PbSe, sheet, +2% biaxial strain in its plane / hybrid DFT (HSE06) / electron affinity: 3.1 eV
fluorite-type CoSi2, -2.25% biaxial strain in the (111) plane, other dimensions held / PET-OMAD-S (machine-learned potential) (remark: without LO-TO splitting) / ω_max(Γ): 377 cm-1
NaK5Se3 in P-62m, at 6 GPa / HSE06@PBE / calculated band-gap energy: 2.0 eV
Al4Mg3 in C2/m, +2% biaxial strain in the (001) plane, other dimensions held / rev-vdW-DF2 (remark: doubtful: it includes the strain energy of another functional's geometry) / energy difference ΔE with respect to the unstrained lattice: -5.089 meV/atom